PET-OMAD-S (machine-learned potential) gives Al2Au4Sr3 (space group C2/m, monoclinic) a minimum optical phonon frequency ω_min at the Γ point (imaginary modes negative) of 47.97 1/cm.
SevenNet-l3i5 (machine-learned potential) gives InRh2Y2 (space group Immm, orthorhombic) a minimum optical phonon frequency ω_min at the Γ point (imaginary modes negative) of 79.63 1/cm.
MACE-MPA-0 (machine-learned potential) gives AsNb3P2 (space group Fdd2, orthorhombic) a minimum optical phonon frequency ω_min at the Γ point (imaginary modes negative) of 117.0 1/cm.
GGA-PBEsol predicts that CrFe3Ir4 (space group I4/mmm) (remark: doubtful) has a minimum optical phonon frequency ω_min at the Γ point (imaginary modes negative) of 92.75 1/cm.
GGA-PBEsol predicts that Ba2FO3Y (space group P4/nmm, tetragonal) has a minimum optical phonon frequency ω_min at the Γ point (imaginary modes negative) of -40.28 1/cm.
r²SCAN gives Ta2NbCo9 (space group R-3m) a minimum optical phonon frequency ω_min at the Γ point (imaginary modes negative) of 114.7 1/cm.
GGA-PBEsol gives Ga2MnPd3 (space group P4/mmm, tetragonal) a minimum optical phonon frequency ω_min at the Γ point (imaginary modes negative) of 58.77 1/cm.
MEAM (force field) gives Co3Fe3Ni (space group R3m, rhombohedral) a minimum optical phonon frequency ω_min at the Γ point (imaginary modes negative) of 55.80 1/cm.
SevenNet-0 (machine-learned potential) predicts that NNbZr (space group P4/nmm, tetragonal) has a minimum optical phonon frequency ω_min at the Γ point (imaginary modes negative) of 91.38 1/cm.
SevenNet-l3i5+D3(BJ) (machine-learned potential) gives LaSeO3F (space group P21/m) a minimum optical phonon frequency ω_min at the Γ point (imaginary modes negative) of 32.93 1/cm.
GGA-PBEsol gives C2GeTi4Zn (space group P-6m2, hexagonal) a minimum optical phonon frequency ω_min at the Γ point (imaginary modes negative) of 90.27 1/cm.
GGA-PBEsol gives NbTa2 (space group I4/mmm, tetragonal) a minimum optical phonon frequency ω_min at the Γ point (imaginary modes negative) of 138.1 1/cm.
PET-OMAD-S (machine-learned potential) gives PtTa2 (space group I4/mmm, tetragonal) a minimum optical phonon frequency ω_min at the Γ point (imaginary modes negative) of 101.3 1/cm.
PET-MAD-S 1.6 (machine-learned potential) predicts that MoNbPd4 (space group Pmmm, orthorhombic) has a minimum optical phonon frequency ω_min at the Γ point (imaginary modes negative) of 80.29 1/cm.
GGA-PBEsol gives LaMoO4 (space group C2/c, monoclinic) a minimum optical phonon frequency ω_min at the Γ point (imaginary modes negative) of 105.1 1/cm.
SevenNet-l3i5 (machine-learned potential) gives Cl2CuFK (space group I4/mcm, tetragonal) a minimum optical phonon frequency ω_min at the Γ point (imaginary modes negative) of -40.63 1/cm.
GGA-PBEsol gives InSe4Sn3 (space group P4/mmm, tetragonal) a minimum optical phonon frequency ω_min at the Γ point (imaginary modes negative) of 34.02 1/cm.
GGA-PBEsol gives MnRhCoSi (space group F-43m) a minimum optical phonon frequency ω_min at the Γ point (imaginary modes negative) of 225.8 1/cm.
MACE-MPA-0 (machine-learned potential) predicts that VMoRu (space group P4/nmm) has a minimum optical phonon frequency ω_min at the Γ point (imaginary modes negative) of 87.97 1/cm.
GGA-PBEsol gives AgCu3 (space group Imma, orthorhombic) a minimum optical phonon frequency ω_min at the Γ point (imaginary modes negative) of 97.72 1/cm.
GGA-PBEsol predicts that GaGeV4 (space group P4/mmm, tetragonal) has a minimum optical phonon frequency ω_min at the Γ point (imaginary modes negative) of 135.8 1/cm.
GGA-PBEsol predicts that Al3Hf3IrSi2 (space group P-62m, hexagonal) has a minimum optical phonon frequency ω_min at the Γ point (imaginary modes negative) of 69.47 1/cm.
GGA-PBEsol predicts that Mn6Ge2P (space group P-62m) (remark: doubtful: it relaxed to a cell whose proportions differ from the given one's by over 8%) has a minimum optical phonon frequency ω_min at the Γ point (imaginary modes negative) of 134.1 1/cm.
PET-MAD-S 1.6+D3(BJ) (machine-learned potential) gives In2Po5 (space group C2/m, monoclinic) a minimum optical phonon frequency ω_min at the Γ point (imaginary modes negative) of 23.87 1/cm.